{"compound": "K3NaBe2F8", "space_group": "P-3m1", "method": "r2SCAN meta-GGA", "band gap pressure coefficient [meV/GPa]": 155, "theoretical dE_g/d ln V [eV]": -6.07, "theoretical derivative of the smallest direct gap with respect to ln V [eV]": -5.99, "inverse volume compressibility [GPa]": 39.1}
{"compound": "BaNiMo2O8", "space_group": "R-3", "method": "r2SCAN+U", "band gap pressure coefficient [meV/GPa]": -45.5, "theoretical dE_g/d ln V [eV]": 2.13, "theoretical derivative of the smallest direct gap with respect to ln V [eV]": 1.49, "d(log moment)/d(log volume)": 0.00, "inverse volume compressibility [GPa]": 46.9}
{"compound": "LiAc3Cr2O9", "space_group": "C2", "method": "r2SCAN+U", "band gap pressure coefficient [meV/GPa]": -4.5, "theoretical dE_g/d ln V [eV]": 0.72, "theoretical derivative of the smallest direct gap with respect to ln V [eV]": 0.64, "d(log moment)/d(log volume)": 0.30, "inverse volume compressibility [GPa]": 161}
{"compound": "half-Heusler VRuSb", "space_group": "F-43m", "method": "r2SCAN meta-GGA", "band gap pressure coefficient [meV/GPa]": -3.4, "theoretical dE_g/d ln V [eV]": 0.59, "theoretical derivative of the smallest direct gap with respect to ln V [eV]": -0.98, "inverse volume compressibility [GPa]": 176}